First-principles data

interstitial hydrogen in amorphous InGaZnO4 quenched at 270 K/ps, 168-atom sample no. 3
functional: HSE06 (relaxed in HSE06) + transition-state theory with r2SCAN prefactors
remark: a learned potential made the glass; the activation energy is too high, to judge by measurements
log10 of the diffusion prefactor in cm²/s (charge +1, 100 to 400 °C): -0.9